First-principles data

Within PET-OMAD-S (machine-learned potential), the (11-20) face of titanium gallium carbide (Ti2GaC) (R3m, No. 160) (film 4.6 angstroms in thickness) is found to have a surface formation energy of 2.5 J m⁻². The (100) surface of Nb2WSi2 (P4/mbm) (9.8 Å film) was studied in r2SCAN, where its surface formation energy equals 2.5 J m⁻².